When monoclinic InSe (C2/m) is calculated with optB88-vdW, the volume is 28.0 Å³ per atom.